We ran r2SCAN on a crystalline Ti3TaC4 gate electrode on a-ZrO2, with 7 interfacial O atoms per nm² (remark: a learned potential made the glass) and found that its vacuum WF of the gate electrode with the dielectric removed is 5.468 eV.
When C2/m AlNbO4(20-1) on Cmc21 Y3GaO6(110) is calculated with r2SCAN+rVV10, the interface separation energy is 0.80 J/m2, the shortest nearest-neighbour distance across the interface is 1.89 angstrom and the interface dipole (ID) is 0.38 eV.
We ran r2SCAN+rVV10 with HSE06 band edges on 1L-HfS2/1L-MoS2 (remark: this method failed a lab check: barrier for holes) and found that its barrier height for holes going from MoS2 to HfS2 is 0.630 eV.
We ran r2SCAN on a crystalline Pt3W gate electrode on a-HfO2 (remark: a learned potential made the glass; this method failed its lab check) and found that its effective work function (EWF) is 4.770 eV.
When the tetragonal CdSnP2(100)/tetragonal ZnSnP2(100) heterojunction, coincidence cell 2 is calculated with r2SCAN+rVV10 with dielectric-dependent hybrid r2SCAN band edges (remark: not checked against measurements), the barrier height for holes going from CdSnP2 to ZnSnP2 is -0.06 eV and the barrier height for electrons going from ZnSnP2 to CdSnP2 is -0.55 eV.
We ran r2SCAN+rVV10 on I-42d CdSnP2(110) on P-4m2 AlInAs2(112) [zincblende (110)], fit 2 and found that its interface separation work (W_sep) is 1.63 J/m2, its smallest atom-to-atom distance between the two slabs is 2.35 angstrom and its interfacial dipole step Δ_dip is 0.07 eV.
When PbF2(110) with a Nb(110) overlayer is calculated with r2SCAN+rVV10, the metal–substrate distance is 2.13 angstrom.
We ran r2SCAN+rVV10 on a hexagonal SrPd5(10-10)/tetragonal Sr4As2O(110) stack (remark: this method failed a lab check: work of separation) and found that its interface separation energy is 1.91 J/m2.
We ran r2SCAN+rVV10 with HSE06 band edges on the rhombohedral BaTiF6(01-12)/tetragonal CdSnAs2(110) heterojunction and found that its barrier height for holes going from BaTiF6 to CdSnAs2 is -5.80 eV and its barrier height for electrons going from CdSnAs2 to BaTiF6 is 0.65 eV.
When the 4H-SiC/a-La0.6Ta0.4O1.9 interface is calculated with r2SCAN with hybrid band edges (remark: a learned potential made the glass; this method failed a lab check: barrier for electrons), the barrier height for electrons going from 4H-SiC to La0.6Ta0.4O1.9 is 0.373 eV.
We ran r2SCAN+rVV10 on P-3m1 Ta2C(0001) on I41/amd HfSiO4(101) (remark: this method failed a lab check: work of separation) and found that its interface separation energy is 1.77 J/m2.
When a Pt3Nb gate electrode on a-Al2O3 is calculated with r2SCAN with HSE06 band edges (remark: a learned potential made the glass; doubtful), the EF − Ev at the interface is 3.466 eV.
When a hexagonal Na3P(10-10)/cubic CdF2(111) stack is calculated with r2SCAN+rVV10, the interface separation energy is 0.95 J/m2, the shortest nearest-neighbour distance across the interface is 2.16 angstrom and the interface dipole (ID) is -1.18 eV.
When an AgZr gate electrode on a-Al2O3 is calculated with r2SCAN (remark: a learned potential made the glass; this method failed a lab check: effective work function on HfO₂), the effective work function (EWF) is 3.837 eV.
When AlGaAs2(001) covered by NbAl3 is calculated with r2SCAN, the interface energy is 1.32 J/m2.
When P4/nmm LaOF(100) on P21/c Ba3As14(010) is calculated with r2SCAN+rVV10, the interface separation energy is 0.57 J/m2, the shortest nearest-neighbour distance across the interface is 2.45 angstrom and the interface dipole (ID) is -1.91 eV.
When crystalline Ni3W on amorphous ZrO2 with 4.5 O/nm² between them is calculated with r2SCAN (remark: a learned potential made the glass), the vacuum WF of the gate electrode with the dielectric removed is 5.867 eV and the ideal work of separation with unrelaxed surfaces is 2.945 J/m2.
When a tetragonal CoPt(001)/orthorhombic MoO3(100) stack is calculated with r2SCAN+rVV10, the shortest nearest-neighbour distance across the interface is 1.92 angstrom and the interface dipole (ID) is -2.10 eV.
When a crystalline Ta3Lu gate electrode on a-HfO2 is calculated with r2SCAN with HSE06 band edges (remark: a learned potential made the glass; doubtful), the EF − Ev at the interface is 4.386 eV.
We ran r2SCAN with HSE06 band edges on AlN(0001) covered by HfGe (remark: this method failed its lab check) and found that its Ec − EF at the interface is 2.44 eV and its EF − Ev at the interface is 3.16 eV.
We ran r2SCAN on CdS(10-10) covered by ZrRu2 and found that its interface energy is 0.19 J/m2.
We ran r2SCAN+rVV10 with HSE06 band edges on the orthorhombic Ca2Sn(100)/α-B6O(10-11) heterojunction and found that its barrier height for holes going from Ca2Sn to B6O is 1.77 eV and its barrier height for electrons going from B6O to Ca2Sn is -0.65 eV.
When a CaF2-type NiSi2(111)/trirutile MgSb2O6(001) stack is calculated with r2SCAN+rVV10, the shortest nearest-neighbour distance across the interface is 1.64 angstrom and the interface dipole (ID) is -0.30 eV.
We ran a dielectric-dependent hybrid with spin–orbit coupling on the β-Al0.75In0.5Ga0.75O3–β-Al0.25In0.5Ga1.25O3 heterointerface on a (010) β-Al0.75In0.5Ga0.75O3 substrate and found that its barrier height for electrons going from β-Al0.75In0.5Ga0.75O3 to β-Al0.25In0.5Ga1.25O3 is -0.279 eV, its theoretical band gap Eg of β-Al0.75In0.5Ga0.75O3 is 4.952 eV and its theoretical band gap Eg of β-Al0.25In0.5Ga1.25O3 is 4.563 eV.
When a body-centered cubic Mo(110)/MgCu2-type NdPt2(110) stack is calculated with r2SCAN+rVV10, the interface separation energy is 3.96 J/m2, the shortest nearest-neighbour distance across the interface is 2.48 angstrom and the work function difference (Mo minus NdPt2) is 1.03 eV.
When Si(111) covered by ZrB12 is calculated with r2SCAN, the interface energy is 1.35 J/m2.
When the orthorhombic Ag2O3(110)/cubic PbS(111) heterojunction is calculated with r2SCAN+rVV10 with HSE06 band edges, the barrier height for holes going from Ag2O3 to PbS is -1.55 eV.
When an antifluorite K2Te(110)/cubic Rb2SnCl6(110) stack is calculated with r2SCAN+rVV10, the interface separation energy is 0.18 J/m2, the shortest nearest-neighbour distance across the interface is 3.10 angstrom and the interface dipole (ID) is -0.68 eV.
We ran r2SCAN+rVV10 on a rhombohedral RbNdS2(0001)/cubic HfO2(111) stack and found that its interface separation energy is 0.18 J/m2, its shortest nearest-neighbour distance across the interface is 3.00 angstrom and its interface dipole (ID) is -0.83 eV.
When the cubic InSb(100)/cubic CdTe(100) heterojunction, coincidence cell 2 is calculated with HSE06, the barrier height for holes going from InSb to CdTe is 0.48 eV. Experiment gives the interface of InSb with CdTe a valence band offset of 0.87 eV (in size).
We ran HSE06 with spin–orbit coupling on Si0.625Ge0.25Sn0.125/Ge on Si(001) and found that its barrier height for electrons going from Si0.625Ge0.25Sn0.125 to Ge is 0.317 eV, its barrier height for holes going from Si0.625Ge0.25Sn0.125 to Ge is -0.339 eV, its theoretical band gap Eg of Si0.625Ge0.25Sn0.125 is 0.477 eV and its theoretical band gap Eg of Ge is 0.455 eV.
We ran r2SCAN on SiGe(001) covered by NbPt2 and found that its interface energy is 0.33 J/m2.